Calculated properties

InAl3P4 (P-43m), Sb substituting for In, ordered alloy | G0W0 from r2SCAN + r2SCAN relaxation energies (remark: the host's gap may be too narrow; not converged with the cell's size; not checked against measurements) | transition level above valence band (+2/+1) 1.31 eV | transition level above valence band (+1/0) 1.78 eV
clean (111) facet of bixbyite-structured Y2O3, surface O atom (bonded to H and 3 Y; 0.2 Å above the adsorbate-free surface's top heavy atom) beside reacted HBr (split into Br (on Y) and H (on O)), θ = 0.52 nm⁻² | r2SCAN+rVV10 (remark: other products may be lower) | bond length O-H 0.96 Å | shortest bond length O-Y 2.39 Å | longest bond length O-Y 2.42 Å
amorphous oxide with a metal composition of In:Ga:Zn = 2:3:1, O atom (bonded to 3 In and 1 Ga; 3.71 Å from the defect) at interstitial H (charge +1; as a hydroxyl; nearest metals Ga at 2.3 Å, Zn at 2.5 Å, In at 2.6 Å, Ga at 3.0 Å and In at 3.2 Å) | LAK on r2SCAN geometries (remark: such values missed their lab check; a learned potential made the glass; the sign means little, as η is near 1) | quadrupole coupling C_Q of ¹⁷O 1.81 MHz
corundum (Al2O3), Ta interstitial, lowest formation energy configuration for each q | HSE06 hybrid DFT (remark: the same atoms are lower as another defect; a doubtful state; not checked against measurements) | relaxation volume (charge +4, Fermi level at the valence band top) 25.6 Å³ | relaxation volume (charge +4, Fermi level at the conduction band bottom) 58.4 Å³
amorphous In-Ga-Zn oxide (In:Ga:Zn = 2:1:3), Zn atom (bonded to 4 O at 1.89 to 2.02 Å), defect-free, quenched sample 7 | LAK on r2SCAN geometries (remark: such values missed their lab check; a learned potential made the glass) | quadrupole coupling C_Q of ⁶⁷Zn 13.9 MHz
SiH2I2 on CoSi2(111), Si-terminated, precovered with iPr-dad (0.7 nm⁻²), 1.49 nm² cell, iPr-dad: 1,4-diisopropyl-1,4-diazabutadiene | RPBE//rev-vdW-DF2 (remark: the same calculation in rev-vdW-DF2 missed its lab check on clean surfaces; the clean surface's cell may differ in width) | change in adsorption energy from the clean surface (positive if weaker) 0.03 eV
alpha-quartz GeO2 (P3121), Hf on Ge's site next to N on O's site, charge +1, spin 1, about C1 symmetry, nucleus: O with 2 Ge at 1.74 Å, 3.04 Å from the atom with the most spin | r2SCAN on HSE06 geometries (remark: in a test radical the isotropic part was over 25% off the all-electron value) | isotropic ¹⁷O hyperfine coupling a -4.87 MHz | axial ¹⁷O hyperfine coupling b (A∥ = a + 2b) -1.32 MHz
As2Se3 (amorphous), one NH3 molecule | rev-vdW-DF2 on r2SCAN+rVV10 geometries (remark: not checked against measurements; a learned potential made the glass; in some cells one of the path's saddles is unconfirmed, so the barrier may be too low, or a lower path may be missing) | barrier to permeation (highest point of the easiest path through the glass, relative to the free gas, median over 5 cells) 0.27 eV
short-circuited Ru/wz-Al0.67Sc0.33N/Ru heterostructure with all layers (0001)-oriented, 10 cation layers thick, ordered alloy with zigzag minority-cation chains, hcp Ru strained to match the film, single domain, abrupt interfaces | TASK on r2SCAN+rVV10 geometries (remark: the same calculation in HSE06 missed its lab check) | electron barrier (interface that the polarization points away from) 1.83 eV | electron barrier (interface that the polarization points toward) 2.15 eV | hole barrier (interface that the polarization points away from) 2.15 eV | hole barrier (interface that the polarization points toward) 1.82 eV
Mo vacancy on the Mo/Si-terminated (103) surface of C11b MoSi2, without surface reconstruction | PBEsol + transition-state theory with r2SCAN vibrations (remark: the same calculation in r2SCAN missed its lab check on pure metals' adatoms; uses lower magnetic states in which it wasn't relaxed; this ideal face wouldn't be stable in equilibrium) | log10 of the defect's own diffusion coefficient in cm²/s at 300 °C (along [010]) -24.0
MgZnO2 (Pmc21) with 6.25% of the Zn sites occupied by Nb (1.3×10²¹ cm⁻³), ordered-alloy model without spin-orbit coupling, periodic arrangement of neutral dopant atoms, undoped bulk r2SCAN cell dimensions | r2SCAN meta-GGA (remark: not checked against measurements) | mean energy of the second-lowest majority-spin Nb d level in the conduction band (above the valence band edge) 5.06 eV | bottom of the second-lowest majority-spin Nb d level in the conduction band (above the valence band edge) 4.86 eV | top of the second-lowest majority-spin Nb d level in the conduction band (above the valence band edge) 5.55 eV | filling of the second-lowest majority-spin Nb d level in the conduction band 0.0 % | share on Nb of the second-lowest majority-spin Nb d level in the conduction band 60 %
m-HfO2, Ta substituting for Hf neighboring In substituting for Hf, charge +1, spin 1/2, about C1 symmetry, nucleus: O with 1 Ta at 2.03 Å, 1 Hf at 2.04 Å and 1 In at 2.11 Å, 2.81 Å from the atom with the most spin | r2SCAN on HSE06 geometries (remark: in a test radical the isotropic part was over 25% off the all-electron value) | isotropic ¹⁷O hyperfine coupling a -4.63 MHz | axial ¹⁷O hyperfine coupling b (A∥ = a + 2b) -4.77 MHz